A (100) slab of MgCu5 (space group C2/m, #12) (7.8 Å film) was studied in HSE06, where its vacuum work function equals 4.35 eV.
Within r²SCAN, a (110) surface slab of MgYAuCu (about 7 Å thick) is found to have a vacuum work function of 3.35 eV.